* hexagonal Fe6BSi2 [P-62m]: AM05 net spin moment 1.36 μ_B/atom
* Sb4S3Te3 [Cm]: r2SCAN+rVV10 computed band gap 0.75 eV
* triclinic ordered HgTe0.5S0.5 [P1]: GW (G₀W₀@r2SCAN) computed smallest valence-to-conduction band gap at the same k-point 1.402 eV
* rhombohedral scandium nitride Sc3N [R-3c], -0.5% biaxial strain in the (10-10) plane: DFT-r2SCAN cell volume per atom 18.1 Å3/atom
* orthorhombic intermetallic Au5Al3 [Cmmm]: DFT-r2SCAN enthalpy of formation -0.24 eV/atom
* TaPd [R-3m]: SevenNet-0 (machine-learned potential) shear modulus (VRH average) 33.57 GPa, VRH Young's modulus 95.67 GPa, energy relative to the P4/nmm phase 253.7 meV atom⁻¹, Poisson's ratio from the Hill-averaged bulk and shear moduli 0.425, isotropic aggregate V_P 4.247 km/s, transverse elastic wave velocity in the polycrystal 1.533 km/s
* tetragonal intermetallic AuIn2 [I4/mcm]: DFT-HSE06 computed band gap 0.00 eV; vs experiment: AuIn2 (Fm-3m): band gap = 0 eV (a metal, no gap)
* monoclinic AuGe4GaSb4 [P2], at 3 GPa: DFT-r2SCAN computed band gap 0.00 eV